Simulation summary

[DFT-HSE06] BN (space group F-43m), N on B's site, charge +1, spin 1/2, about C3v symmetry, nucleus: B with 4 N at 1.51 to 1.57 Å, 1.51 Å from the atom with the most spin, mean of 3 alike (remark: in a test radical the isotropic part was over 25% off the all-electron value): isotropic ¹¹B hyperfine coupling a = -16.8 MHz, axial ¹¹B hyperfine coupling b (A∥ = a + 2b) = 2.56 MHz